Calculated properties

According to SevenNet-l3i5 (machine-learned potential), Sn₂Ge₃Se₂Te₂S (Cm, #8) (remark: doubtful: the cell and its end members may not have kept one structure) has an excess enthalpy over a mechanical mixture of Cm Sn₂Ge₃Se₂Te₃ and Cm Sn₂Ge₃Se₂S₃ of 5.965 meV/atom.